PBEsol run on orthorhombic CuCd5 in Cmmm, at 2 GPa finished: mean density of states in a window of roughly ±0.2 eV centred on EF = 0.342 states/eV per atom
OFR2 run on trigonal Sn2Co4Fe3 in P-3m1 finished: mean density of states in a window of roughly ±0.2 eV centred on EF = 0.546 states/eV per atom, electron spin polarization in an energy window around EF = -31.84 %, maximum atom-resolved spin moment = 2.928 μ_B
BEEF-vdW run on Y2Ru3Cu in R-3m finished: mean density of states in a window of roughly ±0.2 eV centred on EF = 1.147 states/eV per atom
PBEsol run on rhombohedral Fe3VTa2 in R-3m finished: mean density of states in a window of roughly ±0.2 eV centred on EF = 1.292 states/eV per atom, electron spin polarization in an energy window around EF = -11.90 %, maximum atom-resolved spin moment = 0.747 μ_B, orbital magnetic moment μL of the most magnetic species = 0.067 μ_B, G_VRH = 97.84 GPa, Young's modulus (Voigt–Reuss–Hill average) = 258.2 GPa
PBEsol run on monoclinic NiBa2I in P21/m finished: mean density of states in a window of roughly ±0.2 eV centred on EF = 0.912 states/eV per atom
r²SCAN run on monoclinic Al5Cu3Ag2 in Cm finished: mean density of states in a window of roughly ±0.2 eV centred on EF = 0.219 states/eV per atom
WC run on tetragonal NiRuW2 in P4/mmm finished: mean density of states in a window of roughly ±0.2 eV centred on EF = 0.558 states/eV per atom, average electron speed at the Fermi level = 4.900 10⁵ m/s
r²SCAN run on tetragonal InRh6Ir in P4/mmm, uniaxial [001] strain of +3%, laterally clamped finished: mean density of states in a window of roughly ±0.2 eV centred on EF = 0.897 states/eV per atom, E_strain = 13.31 meV per atom, uniaxial stress (+ tensile, − compressive) = 9.792 GPa
MS-B86bl run on orthorhombic Pd3Pt2CoMn2 in Amm2, at 20 GPa finished: mean density of states in a window of roughly ±0.2 eV centred on EF = 0.630 states/eV per atom, electron spin polarization in an energy window around EF = 15.02 %, maximum atom-resolved spin moment = 3.725 μ_B
mBEEF run on trigonal AlTaSi in P3112 finished: mean density of states in a window of roughly ±0.2 eV centred on EF = 0.416 states/eV per atom
M06-SX run on orthorhombic Al4CuPt3 in Pmmm finished: mean density of states in a window of roughly ±0.2 eV centred on EF = 0.184 states/eV per atom
MS1 run on tetragonal GaNi2Pt in I-4m2, at 7.5 GPa finished: mean density of states in a window of roughly ±0.2 eV centred on EF = 1.266 states/eV per atom, average electron speed at the Fermi level = 2.233 10⁵ m/s